crystal; symmetry; case; method; total spin population on the B atoms [electrons]; total spin population on the C atoms [electrons]; total spin population on the N atoms [electrons]
BN; F-43m; C on N's site next to a vacancy of N, charge +1, spin 1/2, about Cs symmetry; DD-PBE0 on HSE06 geometries; 0.81; 0.03; 0.16